r²SCAN+rVV10 run on a free-standing (001) film of 6 cation layers cut from polar orthorhombic (Pca21) Hf0.5Zr0.5O2, polar axis c, Hf and Zr in alternate planes, 1×2 cell, with 2 × (OH⁻ added on the positive face and H⁺ added on the negative face), doped with 2 Dy for Hf and 1 O vacancy per 53 Å² cell, dopants in the outermost cation layer at the polarization's negative face (remark: not checked against measurements; includes a lasting rearrangement of the host) finished: solution energy (taking up bixbyite Dy2O3 and giving off monoclinic HfO2) = -0.401 eV per Dy
hybrid DFT (HSE06) run on hafnia (space group Pca21), pair made of Zr at the Hf position and N at the O position, charge 0, spin 1/2, on the O site with 3 Hf at a mean 2.10 Å, about C1 symmetry, nucleus: O with 3 Hf at 2.04 to 2.14 Å, 2.81 Å from the atom with the most spin (remark: the electron may be partly the host's own) finished: principal ¹⁷O hyperfine value (smallest in size) = -5.27 MHz, principal ¹⁷O hyperfine value (middle in size) = -5.37 MHz, principal ¹⁷O hyperfine value (largest in size) = -17.6 MHz, core-polarization part of the isotropic ¹⁷O hyperfine coupling = 3.15 MHz
optB86b-vdW on r²SCAN geometries run on hafnium diboride (space group P6/mmm), Si at the Hf position (remark: not checked against measurements; may not be converged with the cell's size) finished: solution energy (against bulk Si and bulk Hf) = 6.15 eV
HSE06 on r²SCAN geometries run on amorphous In-Ga-Zn oxide (In:Ga:Zn = 5:1:6), In atom (bonded to 6 O; 2.70 Å from the defect) at an O vacancy holding two H (charge +2; as one H on metal and a hydroxyl; the missing O was bonded to 4 Zn; nearest metals Zn at 1.9 Å, Zn at 1.9 Å, Zn at 2.0 Å, Zn at 2.0 Å and Ga at 3.6 Å) (remark: such values missed their lab check, which had only other elements; a learned potential made the glass) finished: quadrupole coupling C_Q of ¹¹⁵In = 170 MHz
HSE06 on r²SCAN geometries run on Ni interstitial in a-Al2SiO5, q = 0, ensemble mean over amorphous models, lowest-energy site in each (remark: not checked against measurements; a learned potential made the glass) finished: solution energy (against a free Ni atom) = -1.36 eV
hybrid DFT (HSE06) run on C interstitial near the SiO2/4H-SiC(1-100) interface, 5.7 Å into the amorphous SiO2 from interface 1, bonded to 1 O + 1 Si at charge +2, bonded to 1 O + 2 Si at charge -2, Fermi level at the VBM of 4H-SiC, against graphite (remark: one site in one model; includes a wider rearrangement of the stack; its depth differs with its charge; not checked against measurements) finished: formation energy (charge +2) = 3.24 eV
r²SCAN on r²SCAN+rVV10 geometries run on freestanding anatase (I41/amd) TiO2 (101) slab with 6 cation layers, p(2×1), clean surfaces, 2 substitutional Gd at Ti sites with 1 O vacancy per 39 Å² cell, dopants in the surface cation layer (remark: the same calculation in r2SCAN+rVV10 missed its lab check) finished: segregation energy from the film's middle (negative if favorable) = -0.326 eV per Gd
optB88-vdW on rev-vdW-DF2 geometries run on 4H-SiC(0001), with one OH on each top Si atom, ordered monolayer of the silanetriol C12H25F3O3Si (O-H* + R-Si(OH)3 → O-Si(OH)2R* + H2O, R = 12,12,12-trifluorododecyl), 3.49 molecules per nm², 2 per cell (remark: not checked against measurements; on the hexagonally stacked one of this polytype's two terraces; the silanes aren't cross-linked) finished: reaction energy per molecule (from the uncoated surface and the gas, negative if favourable) = -1.93 eV
r²SCAN on r²SCAN+rVV10 geometries run on α-cristobalite SiO2(101) with 4.9 single silanols per nm², O atom (in H5O3Si2; bonded to H and O; accepting an H bond from O, donating an H bond to O) of the adsorbed product of the step O-SiH2(SiH3)* + O3 → O-SiH(SiH3)(OOOH)* (earlier: Si3H8 binds at O-H and loses SiH3 as SiH4), coverage 0.61 per nm² (remark: the product may have lower forms) finished: Bader charge of O (ground state) = -0.63 e
DD-PBE0 on HSE06 geometries run on cubic diamond (carbon), substitutional Pd, charge -1, spin 3/2, about Td symmetry, nucleus: Pd with 12 C at 1.87 to 2.58 Å, part of the defect and with the most spin finished: net spin on the atom (in its Voronoi cell) = 0.853 electrons
LC-ωPBE-D3(BJ)/SMD//B3LYP-D4 run on nucleophilic cleavage of the Si–O bond of SiF3–OSn(OH)3, a molecular model of tin silicate, by the F⁻ ion in water, with 3 extra explicit water molecules and 1 M etchant, via an associative route (remark: this method missed its lab check; the metal has fewer neighbors than in many solids, so may react far more easily than its film; the metal may hold too few waters; forms with a further bridge, which can be much lower, were left out) finished: Gibbs energy barrier at 25 °C (largest rise from the reactants or any minimum reached first) = 35.6 kJ/mol, log10 of the Eyring rate per bond in s⁻¹ (25 °C, 1 mol/L of etchant) = 6.6
rev-vdW-DF2 run on CH2 adsorbed on the Ir (100) facet (remark: this method missed its lab check) finished: formation energy (against CH4(g) and H2(g)) = 0.33 eV
hybrid DFT (HSE06) run on bixbyite indium(III) oxide, pair made of Al at the In position and Al at the In position, charge +1, spin 1/2, on the In site with 6 O at a mean 2.18 Å and the In site with 6 O at a mean 2.19 Å, about C1 symmetry, nucleus: In with 6 O at 2.11 to 2.34 Å, 2.34 Å from the atom with the most spin (remark: the isotropic part lacks core polarization) finished: isotropic ¹¹⁵In hyperfine coupling a = -57.8 MHz, axial ¹¹⁵In hyperfine coupling b (A∥ = a + 2b) = -0.53 MHz
PBEsol ΔSCF on r²SCAN+rVV10 geometries run on bare W(110) surface, Si atom (bonded to 2 H, and to 3 W of the surface) of intact adsorbed Si2H6, coverage 0.88 × 10¹⁴ cm⁻² (remark: its lab check passed, but had no case like this; partly dissociated, with a bond stretched by over 18%; at best metastable, as a reacted form is lower) finished: core-level Si 2p3/2 binding energy (from the Fermi level, calibrated to one measured line) = 100.00 eV
DFT (r2SCAN) run on hexagonal lanthana, Ge at the La position, total magnetic moment 1 μB for q = 0 and 0 μB for q = -1, metastable configuration at q = -1 (remark: one charge is never the lowest (negative U); from an extrapolated curve; such barriers missed their lab check, and real ones can be far lower) finished: classical capture barrier from the configuration-coordinate curves (electron capture at charge 0) = 0.06 eV
r²SCAN+rVV10 run on galena (PbS) (space group Fm-3m), interstitial N finished: Bader charge of the N atom (defect charge 0) = -1.29 e, Bader charge of the N atom (defect charge -1) = -1.31 e